{"compound": "aqueous cleavage of the Si-O bond of Si(OH)3-OAl(OH)3⁻ (a cluster model of a silicate of Al) by F⁻", "system": "3 further explicit waters, etchant at 1 mol/L, associative path", "method": "ωB97M-V/SMD//B3LYP-D4", "remark": "this method missed its lab check; continuum solvation is poor at so high a charge; includes the metal's uptake of water; the metal may hold too few waters; forms with a further bridge, which can be much lower, were left out", "relative electronic energy of the first intermediate (adduct, separated reactants = 0) [kJ mol⁻¹]": -34.7, "ΔE(TS2, H transfer) relative to separated reactants [kJ mol⁻¹]": 6.0, "E_el(INT2, adduct) − E_el(separated reactants) [kJ mol⁻¹]": -25.2, "relative electronic energy of TS3 (Si-O scission, separated reactants set to zero) [kJ mol⁻¹]": -1.7}
{"compound": "HF2⁻-mediated In–As bond scission in the InAs model cluster In(OH)2(H2O)-AsH2 in water", "system": "3 further explicit waters, etchant at 1 mol/L, a path on which the metal first binds the new group", "method": "ωB97M-V/SMD//B3LYP-D4", "remark": "this method missed its lab check; includes the metal's uptake of water; the metal may hold too few waters", "electronic energy of the first intermediate (bond intact, new non-water ligand on the metal) relative to the separated reactants [kJ mol⁻¹]": -110.4, "electronic energy of the third transition state (formation of the In–F bond) with respect to the isolated reactants [kJ mol⁻¹]": -27.5}